Calculations on a Ga atom (bonded to 4 O; 3.94 Å from the defect) at interstitial H (charge -1; as H on metal; nearest metals In at 1.7 Å, Zn at 2.7 Å, In at 2.7 Å, Zn at 3.9 Å and Ga at 3.9 Å) in a-InGaZnO4 (low density, 5.53 g/cc) with LAK on r2SCAN geometries (remark: such values missed their lab check; a learned potential made the glass; usually not the lowest form at this charge; includes a lasting rearrangement of the glass) yield a ⁷¹Ga C_Q of 10.8 MHz.